We ran PBEsol on diffusion of the interstitial Cl in bulk WC-type TaN (remark: not checked against measurements; the defect's lowest form includes an antisite, and might come apart; some host atoms leave their sites in the lowest form) and found that its diffusion barrier is 3.60 eV.